1. rhombohedral Pb2SSe (#166): revPBE V/N 30 Å^3/atom
2. RuCoNiAl (F-43m): r²SCAN (remark: doubtful) density of states N(E) averaged over approximately E_F ± 0.2 eV 0.697 states/eV per atom, near-E_F spin polarization -51.19 %
3. monoclinic ZrTiCr2N4 (#10): LDA (VWN) net spin moment 0.5 μB/atom
4. InGaSe2, sheet, +4% biaxial strain in its plane: SCAN (remark: doubtful: the cell isn't fully relaxed) electron affinity (EA) 4.9 eV
5. tetragonal ZnSnO2 (#99): rev-vdW-DF2 V/N 17 Å^3/atom
6. monoclinic Mn2IrCo (#12), at p = 5 GPa: PET-OMat-S (machine-learned potential) (remark: not the ground state) V/N 11 Å^3/atom
7. Hf3SiO8 (Immm), -2.25% biaxial strain in the (100) plane: GW (G0W0@PBE) computed minimum direct band gap 4.379 eV
8. SiSn (Pm-3m): GFN1-xTB (tight binding) V/N 17 Å^3/atom
9. monoclinic CoCu (#12), C2/m atomic arrangement: EAM (force field) V/N 11 Å^3/atom
10. ScGe2SbSe5 (P3m1), +3% uniaxial strain along [1-100]: rev-vdW-DF2 mean strain normal to the load axis -0.696 %
11. tetragonal Hf2ZrTiO8 (#115): PBE0 computed band gap E_g 4.5 eV
12. Sr2TiNbO6 (P4/mmm): TPSS (remark: doubtful: it includes the strain energy of another functional's geometry) formation energy per atom -3.1 eV atom⁻¹